{"compound": "Zr2Ir4P3", "space_group": "No. 189", "method": "DFT-r2SCAN", "N(EF) including spin-orbit coupling [per eV per atom]": 0.20, "SOC-corrected cohesive energy [eV atom⁻¹]": 6.24}
{"compound": "Mg6PtAu2", "space_group": "No. 71", "method": "DFT-r2SCAN", "N(EF) including spin-orbit coupling [per eV per atom]": 0.41}